formula & space group & case & measured & functional & remark & result \\
\hline
CdHfO3 & R-3 & - & - & r²SCAN & - & elastic constant C$_{33}$ 191.6 GPa; elastic constant C$_{44}$ 37.93 GPa; VRH Poisson's ratio 0.353; v$_{L}$ (polycrystal) 5.168 km s⁻¹; polycrystalline transverse sound velocity 2.463 km s⁻¹; elastic Debye temperature θ$_{D}$ 349.7 K \\
Si$_{4}$CGe$_{3}$ & P3m1 & - & - & PBEsol & - & elastic constant C$_{33}$ 234.1 GPa; elastic constant C$_{44}$ 49.62 GPa; VRH Poisson's ratio 0.263; empirically estimated Vickers hardness 7.684 GPa; v$_{L}$ (polycrystal) 6.385 km s⁻¹; polycrystalline transverse sound velocity 3.621 km s⁻¹ \\
ZnSe (zinc selenide) & P$\bar{3}$m1 & - & ZnSe (F-43m): Poisson's ratio = 0.28 (polycrystal, CVD) & rev-vdW-DF2 & - & elastic constant C$_{33}$ 29.45 GPa; elastic constant C$_{44}$ 5.21 GPa; VRH Poisson's ratio 0.297 \\
Sc$_{5}$SeS$_{4}$ & R$\bar{3}$m & - & - & r²SCAN & - & elastic constant C$_{33}$ 152.7 GPa; elastic constant C$_{44}$ 81.17 GPa; VRH Poisson's ratio 0.263; v$_{L}$ (polycrystal) 6.731 km s⁻¹; polycrystalline transverse sound velocity 3.818 km s⁻¹; elastic Debye temperature θ$_{D}$ 480.5 K \\
MgAl$_{2}$PbO$_{6}$ (magnesium aluminum lead oxide) & R3 & - & - & r²SCAN & - & elastic constant C$_{33}$ 291.1 GPa; elastic constant C$_{44}$ 99.31 GPa; VRH Poisson's ratio 0.257; v$_{L}$ (polycrystal) 7.223 km s⁻¹; polycrystalline transverse sound velocity 4.129 km s⁻¹; elastic Debye temperature θ$_{D}$ 634.2 K \\
BeSe (beryllium selenide) & P$\bar{3}$m1 & - & - & rev-vdW-DF2 & - & elastic constant C$_{33}$ 36.39 GPa; elastic constant C$_{44}$ 5.55 GPa; VRH Poisson's ratio 0.262 \\
K$_{2}$MnBr$_{4}$ (potassium manganese bromide) & I4/mmm & - & - & PBEsol & not the ground state & elastic constant C$_{33}$ 36.85 GPa; elastic constant C$_{44}$ 5.22 GPa; largest atomic spin magnetic moment 4.472 Bohr magnetons; VRH Poisson's ratio 0.323; v$_{L}$ (polycrystal) 3.029 km s⁻¹; polycrystalline transverse sound velocity 1.550 km s⁻¹ \\
TiVIr6 & P-6m2 & - & - & r²SCAN & - & elastic constant C$_{33}$ 644.4 GPa; elastic constant C$_{44}$ 152.9 GPa; VRH Poisson's ratio 0.262; v$_{L}$ (polycrystal) 5.600 km s⁻¹; polycrystalline transverse sound velocity 3.182 km s⁻¹; elastic Debye temperature θ$_{D}$ 436.6 K \\
intermetallic Mg$_{2}$Pt$_{9}$Ni & P4/mmm & - & - & PBEsol & - & elastic constant C$_{33}$ 318.3 GPa; elastic constant C$_{44}$ 120.4 GPa; VRH Poisson's ratio 0.322; v$_{L}$ (polycrystal) 4.490 km s⁻¹; polycrystalline transverse sound velocity 2.300 km s⁻¹; elastic Debye temperature θ$_{D}$ 313.8 K \\
COSe & R3m & - & - & r²SCAN+D3(BJ) & - & elastic constant C$_{33}$ 32.40 GPa; elastic constant C$_{44}$ 2.75 GPa; VRH Poisson's ratio 0.244 \\
Ta3MoN2 & P3m1 & - & - & PBEsol & - & elastic constant C$_{33}$ 453.0 GPa; elastic constant C$_{44}$ 112.5 GPa; VRH Poisson's ratio 0.321; v$_{L}$ (polycrystal) 5.542 km s⁻¹; polycrystalline transverse sound velocity 2.846 km s⁻¹; elastic Debye temperature θ$_{D}$ 404.2 K \\
BaWPO6 & P312 & - & - & N12 & - & elastic constant C$_{33}$ 133.5 GPa; elastic constant C$_{44}$ 34.34 GPa; VRH Poisson's ratio 0.319; v$_{L}$ (polycrystal) 5.448 km s⁻¹; polycrystalline transverse sound velocity 2.810 km s⁻¹; elastic Debye temperature θ$_{D}$ 393.3 K \\
Ca2AuP & R3m & - & - & r²SCAN & - & elastic constant C$_{33}$ 61.39 GPa; elastic constant C$_{44}$ 16.88 GPa; VRH Poisson's ratio 0.294; v$_{L}$ (polycrystal) 3.733 km s⁻¹; polycrystalline transverse sound velocity 2.016 km s⁻¹; elastic Debye temperature θ$_{D}$ 223.4 K \\
LuCl$_{3}$ (lutetium chloride) & P6$_{3}$/m & in the NpCl$_{3}$ lattice & - & PBEsol & - & elastic constant C$_{33}$ 45.59 GPa; elastic constant C$_{44}$ 22.83 GPa; VRH Poisson's ratio 0.313; v$_{L}$ (polycrystal) 2.752 km s⁻¹; polycrystalline transverse sound velocity 1.437 km s⁻¹; elastic Debye temperature θ$_{D}$ 165.7 K \\
Mg4PdPt2 & R-3m & - & - & PBEsol & - & elastic constant C$_{33}$ 139.8 GPa; elastic constant C$_{44}$ 37.18 GPa; VRH Poisson's ratio 0.323; v$_{L}$ (polycrystal) 4.240 km s⁻¹; polycrystalline transverse sound velocity 2.169 km s⁻¹; elastic Debye temperature θ$_{D}$ 279.6 K \\
intermetallic Sc$_{3}$ZrAu$_{2}$ & P4/mmm & - & - & PBEsol & - & elastic constant C$_{33}$ 120.3 GPa; elastic constant C$_{44}$ 58.68 GPa; VRH Poisson's ratio 0.309; v$_{L}$ (polycrystal) 4.219 km s⁻¹; polycrystalline transverse sound velocity 2.219 km s⁻¹; elastic Debye temperature θ$_{D}$ 271.6 K \\